Simulation summary

| Formula | Space group | System | Theory | Remark | Conduction-band effective mass [m0] |
|---|---|---|---|---|---|
| ScInN2 | R-3m | - | LDA | - | 0.72 |
| GeSi5N8 | Pm | (001) plane strained biaxially by +1.5% | PBE | - | 0.46 |
| PbGe3Si2N8 | Pm | - | PBE | - | 0.32 |
| GaAl2Sb3 | Imm2 | - | PBE | doubtful | 0.05 |
| SnSi5C6 | C2 | at 10 GPa | PBE | - | 0.29 |
| W3MoS8 | Pmm2 | - | GFN1-xTB (tight binding) | - | 0.82 |
| Ga3AlP4 | R3m | (0001) plane strained biaxially by -1.2% | PBE | - | 0.41 |
| tetragonal PbTiO3 | P4mm | - | PBE | doubtful: it relaxed to a cell whose proportions differ from the given one's by over 8% | 0.96 |
| PbSnS2 | - | 2D sheet | GLLB-SC | - | 0.23 |
| SnGe3Si2N8 | Imm2 | (001) plane strained biaxially by +1% | PBEsol | - | 0.24 |
| Sb3AsSe3 | R3m | +2.4% strain along [1-100], no Poisson relaxation | PBE+D3(BJ) | doubtful | 1.43 |
| AgSbBr4 | - | sheet | LDA | - | 0.40 |
| YScInN3 | P3m1 | sheared by +3.6% between the [11-20] and [0001] axes | PBEsol | doubtful | 0.49 |
| defect chalcopyrite cadmium gallium telluride | I-4 | - | LDA | - | 0.29 |
| SrPbSe2 | R-3m | - | LDA | - | 0.20 |
| Al6AsSb5 | Cm | - | PBE+D3 | - | 0.12 |